| formula | case | theory | remark | result |
|---|---|---|---|---|
| hydroxylated anatase TiO2(001) surface (4.7 terminal OH/nm²) | C atom (bonded to H, O and 2 C) of intact adsorbed iPrOH, coverage 0.78 × 10¹⁴ cm⁻² | HSE06 ΔSCF on r2SCAN+rVV10 geometries | the real surface's full reconstruction is left out | core-level C 1s binding energy (from the vacuum level of the adsorbate-free surface, calibrated to one measured line) 292.23 eV |
| gaseous Ge(SH)2 | name: bis(sulfanyl)germanium | binary-encounter-Bethe (BEB) theory on Hartree-Fock orbitals with an ωB97M-V threshold | not checked against measurements | total electron-impact ionization cross section at 70 eV 11.5 Å²; total electron-impact ionization cross section at 100 eV 10.6 Å²; total electron-impact ionization cross section at 200 eV 7.81 Å²; total electron-impact ionization cross section at 500 eV 4.31 Å²; total electron-impact ionization cross section at 1000 eV 2.54 Å² |